First-principles data

formula  case  method  remark  result
vacancy-compensated Be-doped zinc-blende Al0.75Sc0.25N (6.25% of cation sites substituted, 2.08% of N sites vacant)  0 GPa, Al33Sc12Be3N47 quasirandom supercell, single configuration  HSE06 on r2SCAN+rVV10 geometries  this method missed its lab check  theoretical band gap (counting any defect levels) 2.4 eV
SiH2Cl2 adsorbed on the Si-terminated CoSi2(111) surface  -  detailed balance with unit sticking on rev-vdW-DF2  this method missed its lab check on binding energies  log10 of the desorption rate constant in s⁻¹ (200 °C) 12.5; log10 of the desorption rate constant in s⁻¹ (300 °C) 13.0; log10 of the desorption rate constant in s⁻¹ (400 °C) 13.3